## bare Cu(100) surface, ordered monolayer of the phosphonic acid C2H7O3P (R-PO(OH)2 → RPO3H* + ½ H2, R = ethyl)
rev-vdW-DF2 results
remark: not checked against measurements; a small difference, which magnifies errors; at one density or more, a proton has passed between the heads, so the equation gives their average form
grafting energy per additional molecule between grafting densities of 4.51 and 5.26 nm⁻² (negative = favourable): -1.9 eV